Formula  Symmetry  Case  Functional  Remark  Result
Sr2Pd4Zn5  Fmmm  neutral Pd-site vacancy (VPd), cell size N_atoms = 33  GGA-PBEsol  -  DOS near E_F (about ±0.4 eV) 0.379 states/eV per atom
Pd2AsSe  P21/c  neutral As-site vacancy (VAs), 32-atom supercell, referenced to the pure elements  HSE  doubtful: it includes the strain energy of another functional's geometry  formation energy E_f 0.65 eV
CeTi2O6(11-20) surface  P-31m  10.1 Å thick film  HSE12  -  VBM depth below vacuum 8.46 eV
NbW  Amm2  (110) surface, 8.3 Å film  r²SCAN  -  theoretical E_gap 0.00 eV
RbCdInI6  P312  -  r²SCAN  -  effective mass of electrons 0.67 mₑ
stannite Cu2CdGeS4(100) surface  -  10.9 Å thick film  HSE  -  VBM depth below vacuum 6.56 eV
CuInSnTe2Se2  P1  -  r²SCAN  -  orientationally averaged effective hole mass (harmonic average) 0.198 mₑ; energy of mixing ΔE_mix (reference states: CuInSnTe4 and CuInSnSe4, both in space group I-4) 7.235 meV/atom
Fe2NiAs(100) surface  I-4  9.1 Å thick film  r²SCAN  -  DOS near E_F (about ±0.2 eV) 0.688 states/eV per atom; spin polarization ratio near the Fermi energy -42.47 %; largest on-site spin moment 2.961 μ_B
Nb4B2SnS  P-6m2  -  HSE  -  DOS near E_F (about ±0.2 eV) 0.315 states/eV per atom
Hf3Nb4C2N5  P1  Se substitutional on N (SeN) (site 3 of 5), 1-in-10 replacement  HSE  doubtful: the cells may differ in a second way, such as a distortion that only some of them made, so their differences needn't come from the stated change  DOS near E_F (about ±0.4 eV) 0.213 states/eV per atom
LaScAu4In2  R-3m  Cd substitutional on Au (CdAu) (14-fold site), 1-in-16 replacement  r²SCAN  -  substitutional energy 0.62 eV
Cs4Re6Se13  C2/c  Mo substitutional on Re (MoRe) (site 2 of 3), 1-in-12 replacement  GGA-PBEsol  -  theoretical widest band gap in the vicinity of the Fermi level 1.012 eV; theoretical highest occupied to lowest unoccupied eigenvalue gap 0.000 eV
Co5Pt4Ni4  I4/m  -  r²SCAN  -  unit cell dimension a 9.274 Å; c lattice constant 3.718 Å; calculated density 13.60 g/cm3; avg. NN distance r_NN 2.485 Å; smallest interatomic separation 2.454 Å
La8AgGa2  P-1  -  OFR2  -  DOS near E_F (about ±0.4 eV) 1.098 states/eV per atom
Pt2CuZn  P4/mmm  -  GGA-PBEsol  -  DOS near E_F (about ±0.4 eV) 0.584 states/eV per atom
Sr2CuO2ClBr(100) surface  I4mm  9.8 Å thick film  GGA-PBEsol  -  work function Φ 4.26 eV
RhIn4  P2/m  neutral In self-interstitial (In_i), cell size N_atoms = 30  SOGGA  -  DOS near E_F (about ±0.4 eV) 0.500 states/eV per atom
VSi2  I4/mmm  Pb substitutional on Si (Pb_Si), 1-in-18 replacement  LDA  doubtful: it includes the strain energy of another functional's geometry  substitutional energy 3.58 eV
BaCuBi  P-6m2  neutral antisite Bi on the Cu sublattice (BiCu), 24-atom supercell, referenced to the pure elements  optB88-vdW  -  formation energy E_f 0.16 eV
Hf4SbAs2P(11-20) surface  P-6m2  9.4 Å thick film  r²SCAN  -  surface energy per unit area 1.50 J/m2
TiMoB4  P6/mmm  C substitutional on B (CB), 1-in-16 replacement  HSE  -  substitutional energy 2.35 eV
Mg2NiAu4  I4/mmm  -  r²SCAN  -  unit cell dimension a 5.587 Å; c lattice constant 7.760 Å
Sn5Se4  P21/c  -  GGA-PBEsol  -  smallest interatomic separation 2.684 Å
NiGeO3(11-20) surface  R-3  4.9 Å thick film  HSE  -  surface energy per unit area 1.46 J/m2
CoPt2Ni  I4/mmm  -  GGA-PBEsol  -  C12 207.9 GPa; C13 196.3 GPa; C33 342.6 GPa; C44 144.7 GPa; largest on-site spin moment 1.904 μ_B; ν_VRH 0.299
TiCo(100) surface  Pnma  10.4 Å thick film  HSE  doubtful: it includes the strain energy of another functional's geometry  surface energy per unit area 2.48 J/m2
Hf4SSe6Te  Cm  freestanding sheet, 2 monolayers  HSE06+D3  -  VBM depth below vacuum 5.65 eV
Ti2TaAlIr4Co8  Fmm2  -  GAM  -  DOS near E_F (about ±0.4 eV) 1.051 states/eV per atom; spin polarization ratio near the Fermi energy -59.82 %; largest on-site spin moment 1.436 μ_B
TiTaO4  -  slab model of the (010) surface, roughly 11 angstroms thick, using the ordered phase's crystallographic axes  r²SCAN  -  DOS near E_F (about ±0.2 eV) 0.298 states/eV per atom; spin polarization ratio near the Fermi energy 99.62 %; largest on-site spin moment 0.733 μ_B
Sr2MgGa3Sn4  C222  Bi substitutional on Sn (BiSn) (site 1 of 3), 1-in-12 replacement  TM  -  DOS near E_F (about ±0.4 eV) 0.354 states/eV per atom
Sn5Ge11  Cm  P substitutional on Sn (PSn) (site 1 of 5), 1-in-15 replacement  GGA-PBEsol  -  DOS near E_F (about ±0.4 eV) 0.149 states/eV per atom
CuAsF5  C2/c  Cl substitutional on F (ClF) (next to 1 As), 1-in-20 replacement  HSE06+D3(BJ)  not the ground state  theoretical highest occupied to lowest unoccupied eigenvalue gap 4.048 eV; total spin moment m_s of the cell 3.999 μ_B; largest on-site spin moment 0.836 μ_B